Simulation summary

crystal; symmetry; case; theory; energy relative to the unstrained cell [meV/atom]; mean in-plane stress, positive in tension [GPa]
In7AlN8; Pm; +1% biaxial strain in the (001) plane, other dimensions held; GGA-PBE; 2.634; 2.906